First-principles data

formula; symmetry; system; theory; remark; result
tetragonal hafnium zirconium titanium oxide HfZrTi2O8; #82; biaxially strained by -2.4% in the (001) plane; PBE; -; strain normal to the (001) plane 1.991 %
trigonal niobium vanadium nitride NbVN2; #156; +1% equibiaxial strain in (0001), other strain components zero; PBE; -; "density of states within about 0.2 eV of the Fermi level 0.412 states/eV per atom; energy relative to the unstrained cell 4.115 meV/atom; mean in-plane stress, positive in tension 6.788 GPa"
tetragonal strontium hafnium titanium oxide Sr3HfTiO7; #107; biaxially strained by +1.2% in the (001) plane; r²SCAN; -; "lattice constant a 4.066 Å; lattice constant c 20.43 Å; density 5.910 g/cm³; mean distance to the nearest neighbour 2.138 Å; shortest distance from Sr to its first shell of neighbours 2.432 Å; longest distance from Sr to its first shell of neighbours 2.910 Å"
Mo2SeS3; -; two-dimensional structure, uniaxial strain of +0.8% parallel to the shortest primitive vector; GFN1-xTB (tight binding); -; "hole mass (harmonic mean over directions) 1.320 m_e; energy relative to the unstrained cell 0.482 meV/atom; uniaxial stress, positive in tension 0.607 N/m"
Sc2In2SeTe5; -; two-dimensional structure; PBE; doubtful; ionization energy 5.46 eV
β-InSe; -; -; PBE+D3(BJ); -; volume 29.5 Å³ per atom
rhombohedral Sn2Si3C4Ge; #160; -; LDA; -; density of states within about 0.2 eV of the Fermi level 0.097 states/eV per atom
monoclinic niobium aluminum nitride Nb4AlN5; #12; -; PBE; -; density of states within about 0.2 eV of the Fermi level 0.343 states/eV per atom
wurtzite SnC; P63mc; -; rev-vdW-DF2; -; energy relative to the Imm2 structure -255.0 meV/atom
monoclinic W3VGeSi7; #8; -; r²SCAN; -; formation energy -0.28 eV per atom
orthorhombic B4NPAs2; #25; -; GFN1-xTB (tight binding); without LO-TO splitting; highest zone-center phonon 1114 cm⁻¹
hexagonal lithium silver niobium oxide Li2AgNbO4; #187; -; PBEsol; -; density of states within about 0.2 eV of the Fermi level 0.185 states/eV per atom